Simulation summary

compound; case; functional; remark; result
amorphous SiO2 with 4.1 OH per nm²; "reaction O-H* + Ru(chd)(CO)3 → O-Ru(CO)3(chd·H)* (Ru(chd)(CO)3 = tricarbonyl(1,3-cyclohexadiene)ruthenium) at a full inhibitor layer of trimethoxy(propyl)silane (bound by Si(nPr)(OMe)3 + H* → SiC5H13O2* + CH4O; 2.8 per nm²), less one molecule per cell,, 1.45 nm² cell, gas at 10 Pa"; transition-state theory on HSE06-D3(BJ)//r2SCAN+rVV10; "not checked against measurements; one patch of a glass that a learned potential made; the slab has a lower form; with estimated vibrations"; log10 of the rate constant of the reaction from the adsorbed state in s⁻¹ (250 °C) -4.3
clean copper (111) surface; "reaction [C2H3O2]* + Zr(NMe2)4 → NMe2* + [C2H3O2]Zr(NMe2)3* (Zr(NMe2)4 = tetrakis(dimethylamido)zirconium) at a full inhibitor layer of acetic acid (bound by AcOH → C2H3O2* + ½ H2; 6.7 per nm²), less one molecule per cell,, 1.48 nm² supercell, gas pressure 10 Pa"; transition-state theory on optB88-vdW//r2SCAN+rVV10; "not checked against measurements; from a constrained structure, not a true saddle; the top may be a constrained point on the way into the layer; with estimated vibrations"; log10 of the rate constant of the reaction from the adsorbed state in s⁻¹ (250 °C) 5.5
amorphous HfO₂ surface bearing 6.7 OH groups per nm²; "reaction [C4H9S]* + HfCp2Me2 → Me* + [C4H9S]Hf(C5H5)2Me (HfCp2Me2 = bis(cyclopentadienyl)dimethylhafnium) at a full inhibitor layer of butanethiol (bound by BuSH + OH* → C4H9S* + H2O; 3.3 per nm²), less one molecule per cell,, 1.19 nm² supercell, gas pressure 10 Pa"; transition-state theory on HSE06-D3(BJ)//r2SCAN+rVV10; "not checked against measurements; an unconfirmed saddle; one patch of a glass that a learned potential made; with estimated vibrations"; log10 of the rate constant of the reaction from the adsorbed state in s⁻¹ (250 °C) 0.2
clean ruthenium (0001) surface; "reaction [C3H7O]* + HfCl4 → Cl* + [C3H7O]HfCl3 at a full inhibitor layer of isopropanol (bound by iPrOH → C3H7O* + ½ H2; 3.8 per nm²), 1.57 nm² supercell, gas pressure 10 Pa"; transition-state theory on optB88-vdW//r2SCAN+rVV10; "not checked against measurements; from a constrained structure, not a true saddle; the top may be a constrained point on the way into the layer; with estimated vibrations"; log10 of the rate constant of the reaction from the adsorbed state in s⁻¹ (250 °C) 5.7
pristine (100) surface of TiN; "reaction [C4H9S]* + Mo(C6H6)2 → [C4H9S]Mo(C6H6)* + C6H6 at a full inhibitor layer of butanethiol (bound by BuSH → C4H9S* + ½ H2; 5.6 per nm²), less one molecule per cell,, 1.78 nm² supercell, gas pressure 10 Pa"; transition-state theory on optB88-vdW//r2SCAN+rVV10; "not checked against measurements; from a constrained structure, not a true saddle; the reference layer relaxed to a lower form; with estimated vibrations"; log10 of the rate constant of the reaction from the adsorbed state in s⁻¹ (250 °C) -21.6
amorphous Ta₂O₅ surface bearing 4.7 OH groups per nm²; "reaction [C6H5N]H* + Hf(NMe2)4 → [C6H5N]Hf(NMe2)3* + HNMe2 (Hf(NMe2)4 = tetrakis(dimethylamido)hafnium) at a full inhibitor layer of aniline (bound by aniline + OH* → C6H6N* + H2O; 3.9 per nm²), less one molecule per cell,, 1.27 nm² supercell, gas pressure 10 Pa"; transition-state theory on ωB97M-V//r2SCAN+rVV10; "not checked against measurements; from a constrained structure, not a true saddle; one patch of a glass that a learned potential made; the slab has a lower form; the true top may be higher; with estimated vibrations"; log10 of the rate constant of the reaction from the adsorbed state in s⁻¹ (250 °C) 1.7
bare Mo(110); reaction imidazole → N2C3H3* + H* (by N-H scission), 1.12 nm² cell, gas at 10 Pa; transition-state theory on rev-vdW-DF2//r2SCAN+rVV10; "this method missed its lab check on sticking probabilities; with estimated vibrations"; log10 of the rate constant of the reaction from the adsorbed state in s⁻¹ (250 °C) 5.9
amorphous MoO3 with 4.1 OH per nm² (a model of molybdenum's native oxide); reaction O-H* + HfCp2Me2 → O-Hf(C5H5)2Me* + CH4 (HfCp2Me2 = bis(cyclopentadienyl)dimethylhafnium), 1.46 nm² cell, gas at 10 Pa; transition-state theory on rev-vdW-DF2//r2SCAN+rVV10; "this method missed its lab check on sticking probabilities; an upper limit; from a constrained structure, not a true saddle; one patch of a glass that a learned potential made; with estimated vibrations"; log10 of the rate constant of the reaction from the adsorbed state in s⁻¹ (250 °C) 5.5
amorphous Al₂O₃ surface bearing 7.2 OH groups per nm²; reaction SiMe2(nBu)(NMe2) → SiMe2(nBu)* + NMe2* (SiMe2(nBu)(NMe2) = butyl(dimethylamino)dimethylsilane), 2.22 nm² supercell, gas pressure 10 Pa; transition-state theory on ωB97M-V//r2SCAN+rVV10; "r2SCAN+rVV10 missed its lab check on sticking probabilities; one patch of a glass that a learned potential made; the slab has a lower form; with estimated vibrations"; log10 of the rate constant of the reaction from the adsorbed state in s⁻¹ (250 °C) -3.3
amorphous Si₃N₄ film surface with NH₂ and NH site densities of 4.3 and 4.3 nm⁻², respectively; "reaction N-H* + HfCp(OMe)3 → N-Hf(C5H5)(OMe)2* + MeOH (HfCp(OMe)3 = (cyclopentadienyl)trimethoxohafnium) at a full inhibitor layer of acetylacetone (enol) (bound by Hacac + NH2* → C5H7O2* + NH3; 3.4 per nm²), 1.16 nm² supercell, gas pressure 10 Pa"; transition-state theory on rev-vdW-DF2//r2SCAN+rVV10; "not checked against measurements; from a constrained structure, not a true saddle; its edge-sharing tetrahedra may be unusually reactive; one patch of a glass that a learned potential made; the slab has a lower form; with estimated vibrations"; log10 of the rate constant of the reaction from the adsorbed state in s⁻¹ (250 °C) -35.8
clean tungsten (110) surface; "reaction HfI4 → HfI3* + I* at a full inhibitor layer of bis(dimethylamino)dimethylsilane (bound by SiMe2(NMe2)2 → SiC4H12N* + C2H6N*; 1.3 per nm²), 1.48 nm² supercell, gas pressure 10 Pa"; transition-state theory on rev-vdW-DF2//r2SCAN+rVV10; "not checked against measurements; from a constrained structure, not a true saddle; the inhibitors move aside, over an unknown barrier; the rate leaves out the wait in a deeper state, so may be far too fast; the top may be a constrained point on the way into the layer; with estimated vibrations"; log10 of the rate constant of the reaction from the adsorbed state in s⁻¹ (250 °C) 0.8
bare Co(0001); "reaction Ru(EtCp)2 → Ru(EtCp)* + EtCp* (Ru(EtCp)2 = bis(ethylcyclopentadienyl)ruthenium) at a full inhibitor layer of acetic acid (bound by AcOH → C2H3O2* + ½ H2; 6.8 per nm²), 1.47 nm² cell, gas at 10 Pa"; transition-state theory on optB88-vdW//r2SCAN+rVV10; "not checked against measurements; a structure isn't fully relaxed; a surface atom is drawn up, over an unknown barrier; from a constrained structure, not a true saddle; with estimated vibrations"; log10 of the rate constant of the reaction from the adsorbed state in s⁻¹ (250 °C) -34.9
(2×1)-reconstructed Si₀.₅Ge₀.₅(100) with each dimer atom capped by one H; reaction Si-H* + Si2H6 → Si-SiH2(SiH3)* + H2, 1.22 nm² supercell, gas pressure 10 Pa; transition-state theory on ωB97M-V//r2SCAN+rVV10; "r2SCAN+rVV10 missed its lab check on sticking probabilities; one random arrangement of the alloy; other bonds change too; with estimated vibrations"; log10 of the rate constant of the reaction from the adsorbed state in s⁻¹ (250 °C) -11.9
amorphous WO3 with 4.1 OH per nm² (a model of tungsten's native oxide); reaction RuCpEt(CO)2 → Ru(C5H5)(CO)2* + Et* (RuCpEt(CO)2 = dicarbonyl(cyclopentadienyl)(ethyl)ruthenium), 1.46 nm² cell, gas at 10 Pa; transition-state theory on HSE06-D3(BJ)//r2SCAN+rVV10; "r2SCAN+rVV10 missed its lab check on sticking probabilities; from a constrained structure, not a true saddle; one patch of a glass that a learned potential made; with estimated vibrations"; log10 of the rate constant of the reaction from the adsorbed state in s⁻¹ (250 °C) 4.0
amorphous Si₂N₂O surface terminated with 1.7 NH₂, 3.4 OH and 3.4 NH groups per nm²; reaction O-H* + Si2H6 → O-SiH3* + SiH4, 1.18 nm² supercell, gas pressure 10 Pa; transition-state theory on ωB97M-V//r2SCAN+rVV10; "r2SCAN+rVV10 missed its lab check on sticking probabilities; its edge-sharing tetrahedra may be unusually reactive; one patch of a glass that a learned potential made; the slab has a lower form; with estimated vibrations"; log10 of the rate constant of the reaction from the adsorbed state in s⁻¹ (250 °C) -4.9
amorphous TiO2 with 4.1 OH per nm²; "reaction O-[C6H11]* + MoO2Cl2 → O-MoOCl2(O[C6H11])* at a full inhibitor layer of 3-hexyne (bound by hexyne + H* → C6H11*; 2.7 per nm²), less one molecule per cell,, 1.46 nm² cell, gas at 10 Pa"; transition-state theory on rev-vdW-DF2//r2SCAN+rVV10; "not checked against measurements; its electronic state is in doubt; one patch of a glass that a learned potential made; with estimated vibrations"; log10 of the rate constant of the reaction from the adsorbed state in s⁻¹ (400 °C) 0.9